r2SCAN+rVV10 gives Rb<sub>2</sub>PtSe<sub>2</sub> in Immm an incompressibility of 35 GPa.

r2SCAN+rVV10 gives cesium monoantimonide (CsSb) in P2<sub>1</sub>2<sub>1</sub>2<sub>1</sub> an incompressibility of 14 GPa.